DFT results

[r2SCAN meta-GGA] antimony solute at the Σ5 (210)[001] coincidence-site-lattice symmetric tilt boundary in bcc molybdenum, one solute per 0.89 nm² of GB, occupying the Mo site that is most compressed (remark: this method missed its lab check): energy change on moving the solute from a substitutional site in bulk Mo to the segregation site = -0.17 eV